Formula, Symmetry, Case, Functional, Remark, Result, measured
Ga2S3, Imm2, -, PBE0, -, theoretical E_gap 3.3 eV, Ga2S3 (Cc): band gap = 3.2 eV
ErMnIr4, F-43m, -, HSE06 hybrid DFT, not the ground state, net magnetic moment μ 1.3 Bohr magnetons per atom, -
orthorhombic intermetallic ScAuCu, "Cmcm, orthorhombic", lattice parameters set to ScNiCu values, HSE03, -, DOS near E_F (about ±0.2 eV) 0.380 states/eV per atom, -
cyclohexaselenium (elemental selenium), -, external pressure of 6 GPa, rVV10, -, lowest zone-center optical phonon frequency (negative if imaginary) 98.33 cm^-1, -
tetragonal intermetallic Ni2CuIn, "I4/mmm, tetragonal", -, DFT (PBEsol), -, "lowest zone-center optical phonon frequency (negative if imaginary) 148.6 cm^-1; ρ_ab (phonon-limited, 300 K) 6.164 μΩ cm; phonon resistivity ρ_ph parallel to c at T = 300 K 2.851 μΩ cm; total EPC strength λ 0.128; electronic MFP λ_e (T = 300 K) 23.10 nm", -
AgCu2Pt, Ama2, -, r2SCAN meta-GGA, -, volume per atom 14 Å³/atom, -
Cd2Zn3S2Se3, Imm2, +0.5% biaxial strain in the (001) plane, DFT (PBEsol), -, volume per atom 23 Å³/atom, -
tetragonal Fe2CrCSn, "P4/mmm, tetragonal", "+3% [001] uniaxial strain, lateral dimensions fixed", PET-OMat-S (machine-learned potential), without LO-TO splitting, highest-frequency Γ mode without LO–TO splitting 577 cm^-1, -
Si7C, Pmm2, -1.6% uniaxial strain along [100], HSE03, -, volume per atom 17 Å³/atom, -
SrCa2F6, P-31m, -0.8% biaxial strain in the (0001) plane, PET-OMat-S (machine-learned potential), -, ΔE vs. the undeformed cell 0.506 meV/atom; average in-plane stress (tensile positive) -0.577 GPa, -
monoclinic cesium rubidium potassium fluoride (Cs2RbKF4), "P2/m, monoclinic", -, PBEsol+D3(BJ), -, E_form -2.9 eV atom⁻¹, -
cubic zirconium titanium nitride (Zr3TiN), "Pm-3m, cubic", -, HSE06 hybrid DFT, -, volume per atom 18 Å³/atom, -
orthorhombic Fr4Br3I, "Cmmm, orthorhombic", -, DFT (PBEsol), -, volume per atom 52 Å³/atom, -
cubic potassium tungsten sulfide (K3WS4), "I-43m, cubic", -, r2SCAN+SOC, -, volume per atom 28 Å³/atom, -
Sr2SiF8, C2/m, "+3% uniaxial strain along [001], other dimensions held", r2SCAN meta-GGA, -, lowest zone-center optical phonon frequency (negative if imaginary) 79.72 cm^-1, -
rhombohedral CaSrSTe, "R3m, rhombohedral", -, rSCAN, -, orientationally averaged effective hole mass (harmonic average) 0.442 m₀, -
α-stannous selenide, -, -, HSE06 hybrid DFT, -, theoretical E_g (direct) 1.333 eV, "smallest direct gap = 1.2 eV (orthorhombic, 300 K)"
monoclinic dibismuth triselenide, "P21/m, monoclinic", -, AM05, doubtful, "orientationally averaged electronic relative permittivity ε_r,∞ 14.68; n_avg (long-wavelength limit, mean over directions) 3.831", "Bi2Se3 (phase not stated): electronic permittivity = 29 (in the basal plane, 15 K, infrared reflectance)"
1T-VTe2, P-3m1, +2.25% shear strain between [1-100] and [11-20], HSE12s, -, maximum spin magnetic moment on a single atom 1.970 μB, -
Ga5Al3TeSe7, P3m1, -2.25% biaxial strain in the (0001) plane, vdW-DF-cx, -, theoretical E_g (direct) 0.581 eV, -
tetragonal intermetallic Mn2InGa, "P4/mmm, tetragonal", -, DFT (PBEsol), -, bulk elastic modulus 127 GPa, -
orthorhombic zirconium molybdenum silicide (ZrMoSi2), "Pmm2, orthorhombic", -, HSE06 hybrid DFT, -, theoretical E_gap 0.0 eV, -
rhombohedral hafnium indium nitride (Hf2InN), "R-3m, rhombohedral", -, DFT (PBEsol), -, E_form -1.1 eV atom⁻¹, -
rhombohedral intermetallic AuSn2, "R-3m, rhombohedral", applied [11-20]–[0001] shear of +2.25%, r2SCAN meta-GGA, without LO-TO splitting, highest-frequency Γ mode without LO–TO splitting 108 cm^-1, -
monoclinic Ga6P3SbAs2, "Cm, monoclinic", -, r2SCAN+rVV10, -, theoretical E_gap 0.7 eV, -
CsKCa2As2, P4mm, on the lattice of CsKCa2P2, DFT (PBEsol), -, theoretical E_g (direct) 1.504 eV, -
monoclinic Sn5SiAs6, "Cm, monoclinic", -, HSE06+D3(BJ), -, electron band mass 0.12 m₀, -
BaSrCaFeO5, Imm2, at 4 GPa, MVS, -, DOS near E_F (about ±0.2 eV) 0.284 states/eV per atom; spin polarisation in the vicinity of the Fermi level 99.85 %; maximum spin magnetic moment on a single atom 3.447 μB, -
rhombohedral sodium lead mercury chloride (Na2PbHgCl6), "R3, rhombohedral", +1.5% [1-100] uniaxial strain, DFT (PBEsol), -, "lowest zone-center optical phonon frequency (negative if imaginary) 50.46 cm^-1; orientationally averaged electronic relative permittivity ε_r,∞ 3.883; n_avg (long-wavelength limit, mean over directions) 1.970", -
trigonal Y2Se2Te, "P-3m1, trigonal", -, DD-PBE0, -, theoretical E_gap 1.9 eV, -
CoAl7, P2/m, -, DFT (PBEsol), -, Debye temperature from elastic constants 464.1 K, -
triclinic SrAg2SiS3Se, "P1, triclinic", lattice parameters set to BaAg2SiS3Se values, r2SCAN meta-GGA, -, average nearest-neighbor distance 2.385 Å; avg. NN distance at the Sr site (8 neighbors) 3.325 Å, -